DFT results

orthorhombic Co5Ni6Al in #47 was studied in r2SCAN, where its density equals 8.66 g/cm³, its energy above competing phases equals 23 meV/atom, its cohesive energy equals 4.73 eV/atom and its states at Fermi level equals 0.72 per eV per atom.

Within r2SCAN with independent particles and HSE06's gap, at 589 nm, t-hafnium oxide (gap: HSE06, wavelength: 589, thickness: 500) is found to have a refractive index at 589 nm, if that lies below the direct gap of 2.14 and a birefringence at 589 nm, if that lies below the direct gap of 0.094.

W6Co6Si in R-3m was studied in r2SCAN, where its shear modulus equals 185 GPa and its Young's modulus equals 465 GPa.

orthorhombic Zn2CrN3 in #36 was studied in r2SCAN, where its density equals 5.51 g/cm³, its energy above competing phases equals 42 meV/atom, its cohesive energy equals 3.76 eV/atom and its states at Fermi level equals 0.16 per eV per atom.

Ni2FeF7 in P4/mmm was studied in r2SCAN+U, where its energy of formation equals -2.3 eV/atom.

InThMo2N5 in P4/mmm was studied in r2SCAN, where its volume equals 14 Å³/atom.

LiSi2O3N in Pc was studied in r2SCAN, where its computed band gap equals 5.3 eV.

antifluorite rubidium oxide in #225 was studied in r2SCAN, where its relative energy of the rutile form equals 60 meV per atom.